Calculated properties

* Hf₂Pd₃Pt in P4mm: r²SCAN real part of the dielectric function at 633 nm 5.3, ε2 at 633 nm 10
* SrPd9Ga2 in I41/amd: r²SCAN real part of the dielectric function at 633 nm -2.4, ε2 at 633 nm 20
* ScZrFeRu in F4̄3m: r²SCAN real part of the dielectric function at 633 nm 7.5, ε2 at 633 nm 23
* Sc₅Al₂ in R3̄m: r²SCAN real part of the dielectric function at 633 nm 1.2, ε2 at 633 nm 22
* ScIr₃ in I4/mmm: r²SCAN real part of the dielectric function at 633 nm -6.2, ε2 at 633 nm 30
* Yb4As3 in I-43d: r²SCAN real part of the dielectric function at 633 nm 4.8, ε2 at 633 nm 7.4
* La₂Pd₆BSb in R3̄m: r²SCAN real part of the dielectric function at 633 nm 0.83, ε2 at 633 nm 17
* Ti4InC2 in R-3m: r²SCAN real part of the dielectric function at 633 nm 2.4, ε2 at 633 nm 17
* Sc₄CTe₂S in P2/m: r²SCAN real part of the dielectric function at 633 nm 7.4, ε2 at 633 nm 7.9
* Ti₆RhIr in Cmmm: r²SCAN real part of the dielectric function at 633 nm -2.8, ε2 at 633 nm 27
* SrAuSbSe₃ in P2₁/m: r²SCAN+rVV10 real part of the dielectric function at 633 nm 14, ε2 at 633 nm 6.4
* BaRu₄Si₄ in P4₂/n: r²SCAN real part of the dielectric function at 633 nm 9.0, ε2 at 633 nm 17